Computed values

Task: estimate the DFT (r2SCAN) result for CaAlO(BO3) in Ccc2.
Answer: Kurtz–Perry effective second-harmonic generation coefficient dKP 0.35 pm/V, d_max for E(2ω) ∥ E(ω) 0.58 pm/V and Miller coefficient 0.093 pm/V

Q: What does HSE06 + SOC give for conduction-band electrons in palmierite-type strontium orthovanadate?
A: The max. power factor/τ (T = 300 K) is 15 ×10¹⁰ W/(m K² s), the max. power factor/τ (T = 600 K) is 23 ×10¹⁰ W/(m K² s) and the max. power factor/τ (T = 900 K) is 24 ×10¹⁰ W/(m K² s).

Task: estimate the DFT (r2SCAN) result for BaLaZrN3 in P21/m, no. 11 (at a temperature of 600 K).
Answer: cubic anharmonic force as a percentage of the harmonic force at classical thermal displacements 20, four-phonon share of heat-carrying phonon scattering in per cent 13 and tunnelling contribution as a percentage of thermal conductivity 25

Q: What does r2SCAN and HSE06 give for NiAlCr4S8 in F-43m?
A: The vibrational frequency with the highest IR intensity is 421 cm-1, the highest infrared intensity among the vibrational modes is 2112 km/mol, the total infrared absorption intensity is 3970 km/mol and the highest polar LO phonon frequency is 445 cm-1.

Task: estimate the hybrid DFT (HSE06) result for Ba3Sc2F12 in P4/mbm, no. 127.
Answer: ε∞ 2.37, n 1.54, birefringence Δn 0.002, normal-incidence reflectance below the band gap 0.045 and αel 18.8 Å³ per formula unit

Task: estimate the DFT (r2SCAN) result for Cs2SrP2O7 in C2/c, no. 15 (remark: has imaginary modes).
Answer: most negative vibrational frequency of the lattice -21 cm-1, highest phonon frequency ω_max 1185 cm-1 and frequency of the uppermost LO branch as q → 0 1185 cm-1

Task: estimate the r2SCAN and HSE06 result for La3NiInS7 in P63, no. 173.
Answer: single-crystal elastic constant C11 95.8 GPa, single-crystal elastic constant C12 30.7 GPa, single-crystal elastic constant C13 42.3 GPa, single-crystal elastic constant C33 79.2 GPa and single-crystal elastic constant C44 28.5 GPa

Task: estimate the DFT (r2SCAN) result for hexagonal barium aluminate in P63, no. 173.
Answer: Froehlich coupling parameter of the electron polaron 3.40, electron-polaron binding energy Eb 151 meV, electron polaron mass 0.96 mₑ, hole Fröhlich coupling constant 13.4 and average ħω_LO 42 meV

Task: estimate the DFT (r2SCAN) result for Ca2BiH in P4/nmm, no. 129 (at a temperature of 300 K).
Answer: 50% quantile of the κL-weighted phonon frequency distribution 49 cm-1 and 90% quantile of the κL-weighted phonon frequency distribution 184 cm-1

Q: What does DFT (r2SCAN) give for Ba5Ti2N6 in P-1, no. 2 (at a temperature of 300 K)?
A: The 50% quantile of the κL-weighted phonon frequency distribution is 35 cm-1 and the 90% quantile of the κL-weighted phonon frequency distribution is 286 cm-1.

Task: estimate the DFT (r2SCAN) result for Ca2PdNbO6 in P21/m (at 300 K).
Answer: lattice thermal conductivity 5.2 W/m·K, monoisotopic lattice thermal conductivity 5.2 W/m·K, phonon thermal conductivity κph in grains of size 100 nm 3.9 W/m·K, lattice thermal diffusivity 1.9 mm²/s, isochoric heat capacity per unit volume 2.73 MJ/(m³ K) and heat-capacity-weighted anharmonic linewidth (% of frequency) 2.2

Task: estimate the PBEsol + SOC result for titanium tin carbide MAX phase.
Answer: median phonon energy weighted by contribution to the resistivity at 77 K 17 meV